Simulation summary

At the r2SCAN+rVV10 level, orthorhombic SrLa₂Te₃ [No. 71] shows a tellurium 5p band centre (filled states only, Fermi level at zero) of -3.90 eV.
At the r2SCAN shifted to the HSE06 gap level, K3Sr2RhO6 [C2/m] shows a calculated onset energy in excess of the band gap E_g of 0.02 eV, a direct absorption onset at α = 10 μm⁻¹ of 1.71 eV, a linear absorption coefficient (direct transitions, 589 nm) of 0.58 per μm and a η_max of an ideal 0.5 μm thick solar cell (direct transitions only) of 20.6 %.
At the r2SCAN level, trigonal LaYNi₂Ga₂ [No. 164] shows a density of states at the Fermi energy of 1.01 per eV per atom.
According to r2SCAN+rVV10, orthorhombic RbTl₂F₃ [No. 26] has an effective mass of electrons along the crystallographic c axis of 0.26 m_0, an electron effective mass along a of 0.69 m_0 and an electron effective mass along b of 1.5 m_0.